Simulation summary

compound	case	method	remark	result
cubic In2O3 (space group Ia-3) in which Ta replaces 3.12% of the In atoms (9.5×10²⁰ cm⁻³)	periodic supercell, dopant charge state q = 0, site next to 6 O, undoped r2SCAN cell parameters, site point group 2, SOC not included	HSE06 on r2SCAN geometries	not checked against measurements; another form is close in energy, and other methods may prefer it	Ev(doped) − Ev(undoped) for the lowest sublevel of the split edge -0.301 eV; spectral weight in the lowest-energy level arising from valence band edge splitting 8 %; doping-induced shift of the second-lowest VBM-derived level -0.061 eV; VBM spectral weight (second split component from the bottom) 82 %
P63mc 4H-SiC with 6.25% Al occupancy of the C sublattice (3.0×10²¹ cm⁻³)	periodic neutral impurity centers of 3m symmetry, hexagonal site with a first shell of 4 Si, pristine r2SCAN lattice vectors, non-SOC calculation	LAK on r2SCAN geometries	not checked against measurements; another form is close in energy, and other methods may prefer it	doping-induced shift of the lowest level of the split valence band edge (majority spin) -0.276 eV; spectral weight carried by the lowest level split from the top of the valence band, for majority spin 70 %; doping-induced energy shift of the second-lowest VBM sublevel, majority spin 2.499 eV; 2nd-lowest Ev sublevel spectral weight (majority spin) 16 %
3C-SiC (F-43m) with In on 3.7% of the C sites (1.8×10²¹ cm⁻³)	periodic array of neutral dopants, at the undoped r2SCAN lattice, no spin-orbit coupling	r2SCAN	not checked against measurements	doping-induced shift of the lowest level of the split valence band edge (majority spin) -0.256 eV; spectral weight carried by the lowest level split from the top of the valence band, for majority spin 79 %; doping-induced energy shift of the second-lowest VBM sublevel, majority spin 2.025 eV; 2nd-lowest Ev sublevel spectral weight (majority spin) 10 %
Si (Fd-3m) with Tl on 3.12% of the Si sites (1.5×10²¹ cm⁻³)	periodic array of neutral dopants, at the undoped r2SCAN lattice, no spin-orbit coupling	TASK on r2SCAN geometries	not checked against measurements	Ev(doped) − Ev(undoped) for the lowest sublevel of the split edge -0.912 eV; spectral weight in the lowest-energy level arising from valence band edge splitting 17 %; doping-induced shift of the second-lowest VBM-derived level 0.382 eV; VBM spectral weight (second split component from the bottom) 79 %
Zn-site-doped ZnO (P63mc, [Hf]/([Hf]+[Zn]) = 6.25%, N_Hf = 2.6×10²¹ cm⁻³)	periodic dopants in the neutral charge state, lattice vectors of the r2SCAN-relaxed undoped host, spin-orbit effects omitted	TASK on r2SCAN geometries	not checked against measurements	Ev(doped) − Ev(undoped) for the lowest sublevel of the split edge -0.638 eV; spectral weight in the lowest-energy level arising from valence band edge splitting 10 %; doping-induced shift of the second-lowest VBM-derived level 0.059 eV; VBM spectral weight (second split component from the bottom) 67 %
heavily In-doped Si3Ge (P-4m2) with 6.25% substitution on the Ge sublattice (7.5×10²⁰ cm⁻³)	neutral dopants arranged periodically in an ordered alloy, fixed undoped r2SCAN cell, without spin-orbit interaction	r2SCAN	not checked against measurements	Ev(doped) − Ev(undoped) for the lowest sublevel of the split edge -0.860 eV; spectral weight in the lowest-energy level arising from valence band edge splitting 8 %; doping-induced shift of the second-lowest VBM-derived level 0.155 eV; VBM spectral weight (second split component from the bottom) 90 %
silicon (space group Fd-3m) substitutionally doped with gallium to 9.2×10²⁰ atoms/cm³ (1.85 atomic percent)	periodic dopants in the neutral charge state, lattice vectors of the r2SCAN-relaxed undoped host, spin-orbit effects omitted	r2SCAN	not checked against measurements	Ev(doped) − Ev(undoped) for the lowest sublevel of the split edge -0.608 eV; spectral weight in the lowest-energy level arising from valence band edge splitting 9 %; doping-induced shift of the second-lowest VBM-derived level 0.172 eV; VBM spectral weight (second split component from the bottom) 90 %
heavily lanthanum-doped In2O3 (Ia-3) with 6.25% indium-site substitution (1.9×10²¹ cm⁻³)	periodic supercell, dopant charge state q = 0, site next to 6 O, undoped r2SCAN cell parameters, site point group 2, SOC not included	HSE06 on r2SCAN geometries	not checked against measurements; another form is close in energy, and other methods may prefer it	Ev(doped) − Ev(undoped) for the lowest sublevel of the split edge -0.158 eV; spectral weight in the lowest-energy level arising from valence band edge splitting 13 %; doping-induced shift of the second-lowest VBM-derived level -0.090 eV; VBM spectral weight (second split component from the bottom) 19 %; shift on doping of the third-lowest level into which the valence band edge splits -0.010 eV; spectral weight of the third-lowest level into which the valence band edge splits 60 %
cubic SiC (3C, F-43m) with 6.25% of the carbon atoms replaced by boron (3.0×10²¹ cm⁻³)	periodic dopants in the neutral charge state, lattice vectors of the r2SCAN-relaxed undoped host, spin-orbit effects omitted	r2SCAN	not checked against measurements	Ev(doped) − Ev(undoped) for the lowest sublevel of the split edge -0.629 eV; spectral weight in the lowest-energy level arising from valence band edge splitting 24 %; doping-induced shift of the second-lowest VBM-derived level 0.455 eV; VBM spectral weight (second split component from the bottom) 75 %
InP (F-43m) with a substitutional bismuth concentration of 1.2×10²¹ cm⁻³ (6.25% of the phosphorus sublattice)	periodic dopant array, charge state q = 0, cell fixed to the undoped r2SCAN+rVV10 lattice, no SOC	LAK on r2SCAN geometries	not checked against measurements	Ev(doped) − Ev(undoped) for the lowest sublevel of the split edge -0.597 eV; spectral weight in the lowest-energy level arising from valence band edge splitting 17 %; doping-induced shift of the second-lowest VBM-derived level 0.237 eV; VBM spectral weight (second split component from the bottom) 81 %
cubic SiC (3C, F-43m) with 3.12% of the carbon atoms replaced by gallium (1.5×10²¹ cm⁻³)	periodic dopants in the neutral charge state, lattice vectors of the r2SCAN-relaxed undoped host, spin-orbit effects omitted	r2SCAN	not checked against measurements; the valence band edge is ill-defined	doping-induced shift of the lowest level of the split valence band edge (majority spin) -0.308 eV; spectral weight carried by the lowest level split from the top of the valence band, for majority spin 70 %; doping-induced energy shift of the second-lowest VBM sublevel, majority spin 1.035 eV; 2nd-lowest Ev sublevel spectral weight (majority spin) 26 %
heavily In-doped Si3Ge (P-4m2) with 0.694% substitution on the Si sublattice (2.5×10²⁰ cm⁻³)	ordered alloy, periodic array of neutral dopants, site beside 2 Si and 2 Ge, at the undoped r2SCAN lattice, site symmetry mm2, no spin-orbit coupling	TASK on r2SCAN geometries	not checked against measurements; another form is close in energy, and other methods may prefer it	Ev(doped) − Ev(undoped) for the lowest sublevel of the split edge -0.232 eV; spectral weight in the lowest-energy level arising from valence band edge splitting 10 %; doping-induced shift of the second-lowest VBM-derived level 0.103 eV; VBM spectral weight (second split component from the bottom) 81 %
silicon-doped InP (F-43m) with a dopant concentration of 3.1×10²⁰ atoms/cm³ (1.56% of the phosphorus replaced)	periodic dopant array, charge state q = 0, cell fixed to the undoped r2SCAN+rVV10 lattice, no SOC	r2SCAN	not checked against measurements	Ev(doped) − Ev(undoped) for the lowest sublevel of the split edge -0.278 eV; spectral weight in the lowest-energy level arising from valence band edge splitting 16 %; doping-induced shift of the second-lowest VBM-derived level 0.104 eV; VBM spectral weight (second split component from the bottom) 83 %
boron-doped R3m InGaZnO4 with a dopant concentration of 3.1×10²¹ cm⁻³ (25% of the gallium sites)	crystal with Ga and Zn in separate layers, periodic array of neutral dopants, at the undoped r2SCAN lattice, site symmetry 3m, no spin-orbit coupling	r2SCAN	not checked against measurements; the valence band edge is ill-defined	Ev(doped) − Ev(undoped) for the lowest sublevel of the split edge -0.251 eV; spectral weight in the lowest-energy level arising from valence band edge splitting 20 %; doping-induced shift of the second-lowest VBM-derived level 0.262 eV; VBM spectral weight (second split component from the bottom) 45 %
P63mc 4H-SiC with 6.25% Sn occupancy of the C sublattice (3.0×10²¹ cm⁻³)	periodic neutral impurity centers of 3m symmetry, hexagonal site with a first shell of 4 Si, pristine r2SCAN lattice vectors, non-SOC calculation	HSE06 on r2SCAN geometries	not checked against measurements; another form is close in energy, and other methods may prefer it; the doped cell is a semimetal	Ev(doped) − Ev(undoped) for the lowest sublevel of the split edge -0.342 eV; spectral weight in the lowest-energy level arising from valence band edge splitting 70 %; doping-induced shift of the second-lowest VBM-derived level 2.978 eV; VBM spectral weight (second split component from the bottom) 8 %; shift on doping of the third-lowest level into which the valence band edge splits 3.602 eV; spectral weight of the third-lowest level into which the valence band edge splits 7 %
diamond (Fd-3m) with N on 0.781% of the C sites (1.4×10²¹ cm⁻³)	periodic array of neutral dopants, at the undoped r2SCAN lattice, site symmetry 3m, no spin-orbit coupling	r2SCAN	not checked against measurements	change in energy with doping of the lowest level split from the top of the valence band, for minority spin -0.046 eV; minority-spin spectral weight carried by the lowest level arising from the splitting of the valence band maximum (VBM) 66 %; ΔE_VBM (doped − undoped, 2nd-lowest sublevel, minority spin) 0.100 eV; minority-spin spectral weight carried by the second-lowest level arising from the splitting of the valence band maximum (VBM) 31 %
N-doped Si3Ge (P-4m2, 1.5×10²¹ cm⁻³, 12.5% of Ge sites substituted)	ordered alloy, periodic array of neutral dopants, at the undoped r2SCAN lattice, site symmetry m, no spin-orbit coupling	LAK on r2SCAN geometries	not checked against measurements; another form is close in energy, and other methods may prefer it	change in energy with doping of the lowest level split from the top of the valence band, for minority spin -0.132 eV; minority-spin spectral weight carried by the lowest level arising from the splitting of the valence band maximum (VBM) 49 %; ΔE_VBM (doped − undoped, 2nd-lowest sublevel, minority spin) -0.009 eV; minority-spin spectral weight carried by the second-lowest level arising from the splitting of the valence band maximum (VBM) 30 %
cubic SiC (3C, F-43m) with 3.7% of the carbon atoms replaced by gallium (1.8×10²¹ cm⁻³)	periodic dopants in the neutral charge state, lattice vectors of the r2SCAN-relaxed undoped host, spin-orbit effects omitted	LAK on r2SCAN geometries	not checked against measurements; the valence band edge is ill-defined	doping-induced shift of the lowest level of the split valence band edge (majority spin) -0.255 eV; spectral weight carried by the lowest level split from the top of the valence band, for majority spin 74 %; doping-induced energy shift of the second-lowest VBM sublevel, majority spin 1.462 eV; 2nd-lowest Ev sublevel spectral weight (majority spin) 21 %
4H-SiC:Ga (P63mc, 1.56% of Si sites, [Ga] = 7.6×10²⁰ cm⁻³)	periodic neutral impurity centers of 3m symmetry, hexagonal site with a first shell of 4 C, pristine r2SCAN lattice vectors, non-SOC calculation	LAK on r2SCAN geometries	not checked against measurements; another form is close in energy, and other methods may prefer it	Ev(doped) − Ev(undoped) for the lowest sublevel of the split edge -0.306 eV; spectral weight in the lowest-energy level arising from valence band edge splitting 15 %; doping-induced shift of the second-lowest VBM-derived level 0.106 eV; VBM spectral weight (second split component from the bottom) 83 %
silicon-doped R3m InGaZnO4 with a dopant concentration of 3.1×10²¹ cm⁻³ (25% of the zinc sites)	Ga/Zn layer-ordered crystal, periodic neutral dopants, pristine r2SCAN cell, no SOC	LAK on r2SCAN geometries	not checked against measurements; the valence band edge is ill-defined	Ev(doped) − Ev(undoped) for the lowest sublevel of the split edge -1.181 eV; spectral weight in the lowest-energy level arising from valence band edge splitting 18 %; doping-induced shift of the second-lowest VBM-derived level -0.419 eV; VBM spectral weight (second split component from the bottom) 28 %
3C-SiC (F-43m) with Al on 3.7% of the C sites (1.8×10²¹ cm⁻³)	periodic array of neutral dopants, at the undoped r2SCAN lattice, no spin-orbit coupling	HSE06 on r2SCAN geometries	not checked against measurements; the valence band edge is ill-defined	doping-induced shift of the lowest level of the split valence band edge (majority spin) -0.263 eV; spectral weight carried by the lowest level split from the top of the valence band, for majority spin 76 %; doping-induced energy shift of the second-lowest VBM sublevel, majority spin 1.597 eV; 2nd-lowest Ev sublevel spectral weight (majority spin) 17 %
indium-doped SiGe (F-43m) with a dopant concentration of 3.7×10²⁰ atoms/cm³ (1.56% of the germanium replaced)	neutral dopants arranged periodically in an ordered alloy, fixed undoped r2SCAN cell, without spin-orbit interaction	r2SCAN	not checked against measurements	Ev(doped) − Ev(undoped) for the lowest sublevel of the split edge -0.490 eV; spectral weight in the lowest-energy level arising from valence band edge splitting 10 %; doping-induced shift of the second-lowest VBM-derived level 0.106 eV; VBM spectral weight (second split component from the bottom) 89 %
ZnO (P63mc) with Ge on 1.39% of the Zn sites (5.9×10²⁰ cm⁻³)	periodic array of neutral dopants, at the undoped r2SCAN lattice, no spin-orbit coupling	TASK on r2SCAN geometries	not checked against measurements	Ev(doped) − Ev(undoped) for the lowest sublevel of the split edge -0.299 eV; spectral weight in the lowest-energy level arising from valence band edge splitting 15 %; doping-induced shift of the second-lowest VBM-derived level 0.036 eV; VBM spectral weight (second split component from the bottom) 79 %
4H-SiC (P63mc) with P on 6.25% of the C sites (3.0×10²¹ cm⁻³)	periodic array of neutral dopants, site beside 4 Si (hexagonal), at the undoped r2SCAN lattice, site symmetry 3m, no spin-orbit coupling	TASK on r2SCAN geometries	not checked against measurements; another form is close in energy, and other methods may prefer it; its carriers are neither clearly free nor bound	Ev(doped) − Ev(undoped) for the lowest sublevel of the split edge -0.433 eV; spectral weight in the lowest-energy level arising from valence band edge splitting 31 %; doping-induced shift of the second-lowest VBM-derived level 0.347 eV; VBM spectral weight (second split component from the bottom) 64 %